DFT results

compound  system  theory  remark  specific resistance added to the clean boundary's [fΩ m²]  specific resistance [fΩ m²]  mean electron reflection probability [%]  Landauer conductance per area [×10¹⁵ S/m²]
Cl-decorated Σ7(321)/[-111] STGB in bcc-Mo  at interstitial sites, 1.08 atoms nm⁻² of solute  LAK + Landauer transport  the same calculation in r2SCAN missed its lab check on pure metals' clean boundaries; may not be converged  0.064  0.866  49.8  0.5752
O at the Σ7 (111) twist grain boundary in fcc Cu  at interstitial sites, 2.58 atoms nm⁻² of solute  PBEsol + Landauer transport  the same calculation in r2SCAN missed its lab check on pure metals' clean boundaries; the solute changed the boundary's structure; may not be converged  0.306  0.412  31.5  0.7637
Mg solute at the Rh Σ5(210)[001] STGB (fcc)  taking the place of rhodium atoms, 6.19 solute atoms per square nanometre  PBEsol + Landauer transport  the same calculation in r2SCAN missed its lab check on pure metals' clean boundaries; may not be converged  0.273  0.591  58.0  0.9825
P-decorated Σ7 (21-30)[0001] STGB of HCP Ru  taking the place of ruthenium atoms, 1.64 solute atoms per square nanometre  r2SCAN + Landauer transport  this method missed its lab check on pure metals' clean boundaries; the solute changed the boundary's structure; may not be converged  0.119  0.695  50.5  0.7266
Σ5 (310)[001] symmetric tilt GB in CsCl-type NiAl with S on Al sites  solute coverage 3.86 atoms/nm²  r2SCAN + Landauer transport  this method missed its lab check on pure metals' clean boundaries; the solute changed the boundary's structure; may not be converged  0.979  1.55  60.8  0.3915